Task: estimate the LAK result for lead mercury selenide (Pb₅HgSe₆) (C2/m, No. 12) (remark: doubtful: it includes the strain energy of another functional's geometry).
Answer: formation energy -0.5 eV per atom

Task: estimate the DFT (r2SCAN) result for La₃AsO₆ (R3̄, No. 148).
Answer: formation energy -2.9 eV per atom

Q: What does hybrid DFT (HSE06) give for ordered NiGa₀.₂₅Al₀.₇₅ (P4/mmm, No. 123) (remark: doubtful: it includes the strain energy of another functional's geometry)?
A: The formation energy is -0.7 eV per atom.

Task: estimate the DFT (PBEsol) result for Fe2O3 (R-3c).
Answer: formation energy -1.3 eV per atom
When it is measured, the formation enthalpy is -196.5 kcal/mol, or -1.704 eV/atom (hematite, 298 K).